Task: estimate the optB88-vdW result for Fe3As (Pm-3m).
Answer: D(E) averaged from about 0.2 eV below to about 0.2 eV above EF 0.997 states/eV per atom, mean magnitude of the group velocity on the Fermi surface 2.871 10⁵ m/s, spin polarization around the Fermi energy -21.69 %, polycrystalline shear modulus in the Voigt-Reuss-Hill approximation 41.92 GPa, VRH-averaged elastic modulus E 113.1 GPa and elastic constant C11 152.0 GPa

Q: What does optB88-vdW+U+SOC give for Co2ZrEr (P4/mmm, tetragonal)?
A: The D(E) averaged from about 0.2 eV below to about 0.2 eV above EF is 0.740 states/eV per atom, the largest single-site spin moment (m_max) is 2.812 μB and the largest magnitude of the atomic orbital moment μL is 2.510 μB.

Task: estimate the hybrid DFT (HSE06) result for purple plague (Al2Au) (Fm-3m, cubic) (biaxially strained by -1% in the (111) plane).
Answer: D(E) averaged from about 0.2 eV below to about 0.2 eV above EF 0.258 states/eV per atom and mean magnitude of the group velocity on the Fermi surface 12.64 10⁵ m/s

Q: What does DFT-PBEsol give for Ca2MgNi4Al3 (P-4m2) (on the lattice of Ca2MgPt4Al3)?
A: The D(E) averaged from about 0.2 eV below to about 0.2 eV above EF is 0.646 states/eV per atom.